Computed values

r2SCAN+rVV10 gives PdY6Te5 (No. 12) an imaginary part of the interband dielectric function at 0.5 eV of 38, an imaginary part of the interband dielectric function at 0.75 eV of 27, an imaginary part of the interband dielectric function at 1 eV of 21, an imaginary part of the interband dielectric function at 1.25 eV of 14, an imaginary part of the interband dielectric function at 1.5 eV of 10 and an imaginary part of the interband dielectric function at 2 eV of 5.6.

DFT-r2SCAN gives LaRuB4 (Pbam) a mean ε2 over 800–2500 nm (interband only, no Drude term) of 16.

DFT-HSE06 predicts that Rb3SmHo2Te6 (C2/m) (remark: 4f levels left out) has a calculated electronic band gap of 1.93 eV.

DFT-r2SCAN gives InCu3Y4 (No. 166) a plasma frequency ω_p of 3.56 eV, a v_F,rms of 4.00 ×10⁵ m/s, a ρλ of 17.0 ×10⁻¹⁶ Ω m², a lowest Drude plasma frequency of 3.48 eV, a largest principal plasma frequency of 3.72 eV and a ρλ product along the best axis of 15.9 ×10⁻¹⁶ Ω m².

DFT-r2SCAN gives CaNiIr2Al4 (R-3m) an imaginary part of the interband dielectric function at 0.5 eV of 57, an imaginary part of the interband dielectric function at 0.75 eV of 32, an imaginary part of the interband dielectric function at 1 eV of 19, an imaginary part of the interband dielectric function at 1.25 eV of 21, an imaginary part of the interband dielectric function at 1.5 eV of 22 and an imaginary part of the interband dielectric function at 2 eV of 17.

DFT-r2SCAN predicts that AlAg2Mg (No. 123) has an optical reflectivity R at 450 nm of 77 %, an optical reflectivity R at 550 nm of 68 %, an optical reflectivity R at 633 nm of 66 % and an optical reflectivity R at 650 nm of 65 %.

DFT-r2SCAN predicts that Al3Au6Sr2 (No. 167) has an imaginary part of the interband dielectric function at 0.5 eV of 88, an imaginary part of the interband dielectric function at 0.75 eV of 56, an imaginary part of the interband dielectric function at 1 eV of 43, an imaginary part of the interband dielectric function at 1.25 eV of 34, an imaginary part of the interband dielectric function at 1.5 eV of 26 and an imaginary part of the interband dielectric function at 2 eV of 15.

DFT-r2SCAN gives RhFeSc4 (No. 15) a Bader partial charge averaged over Sc sites of 1.28 e, a Bader partial charge averaged over Fe sites of -2.19 e and a Bader partial charge averaged over Rh sites of -2.93 e.

DFT-r2SCAN predicts that CoSi (No. 14) has a Co 3d partial density of states at the Fermi level per eV per Co atom of 0.15 and a Si 3p partial density of states at the Fermi level per eV per Si atom of 0.028.

DFT-r2SCAN gives PtPd4Ni (No. 10) a magnetization M of 0.46 μB per atom.

DFT-r2SCAN predicts that HgTl2F8 (No. 12) has an energy separation ΔE to the next valence band of 0.64 eV.

DFT-r2SCAN predicts that MgCaSrBaSi2O8 (No. 156) has an EFG tensor eigenvalue V_zz for Mg of -0.152 ×10²¹ V/m², an asymmetry parameter of the electric field gradient at Mg of 0.00, an unsigned quadrupole coupling constant (QCC) of Mg of 0.729 MHz and a frequency of the uppermost Mg NQR line of 0.219 MHz.

DFT-r2SCAN gives Pt9Fe2Sc (No. 123) a total DOS at the Fermi energy calculated with SOC of 0.67 per eV per atom and a cohesion energy calculated with SO coupling of 5.51 eV/atom.

DFT-r2SCAN gives TiFeAl5 (P4/mmm) an unscreened Drude plasma energy of 3.43 eV, a smallest principal value of unscreened ħω_p of 3.23 eV, a lowest volume plasmon energy E_p of 17.03 eV, a fraction of incident sunlight absorbed by an opaque specimen of 47 %, a luminous transmittance of a 10 nm thick film of 28 % and a hyperbolic spectral bandwidth Δ(ħω) of 0.00 eV.

r2SCAN+rVV10 predicts that La2InBi4 (P-4m2) has an enthalpy of formation of -0.75 eV/atom.

DFT-r2SCAN gives Al2CaP2 (No. 194) a mean Bader basin volume V_Bader of Ca of 13.4 Å³, a mean Bader basin volume V_Bader of Al of 9.8 Å³ and a mean Bader basin volume V_Bader of P of 33.9 Å³.

DFT-r2SCAN predicts that GaHfSe (P4/nmm) has a per-atom electron population of the occupied Se(4p) states of 4.5 and a centre of gravity of the occupied Se 4p states with respect to the Fermi energy of -4.06 eV.

DFT-r2SCAN gives Al9Ni3Si (No. 194) a mean Bader basin volume V_Bader of Ni of 20.9 Å³, a mean Bader basin volume V_Bader of Al of 11.2 Å³ and a mean Bader basin volume V_Bader of Si of 15.9 Å³.

r2SCAN shifted to the HSE06 gap predicts that GaSbO4 (No. 109) has a n_o(589 nm) of 1.95 and a c-axis refractive index at 589 nm of 2.03.

DFT-r2SCAN predicts that Rh2Mg2La (No. 139) has a mean Bader basin volume V_Bader of La of 22.4 Å³, a mean Bader basin volume V_Bader of Mg of 6.7 Å³ and a mean Bader basin volume V_Bader of Rh of 33.1 Å³.

DFT-r2SCAN gives PdIr3Sr2Si4 (No. 115) a density of states at the Fermi energy of 0.59 per eV per atom.

DFT-r2SCAN gives La12MgCo6 (Im-3) a magnetization M of 0.04 μB per atom.

DFT-HSE06 predicts that C26H26Cu2N8O8 (No. 2) has a calculated electronic band gap of 3.91 eV.

DFT-r2SCAN gives ZnTa (No. 67) a Ta 5d partial density of states at the Fermi level per eV per Ta atom of 0.51 and a Zn 3d partial density of states at the Fermi level per eV per Zn atom of 0.008.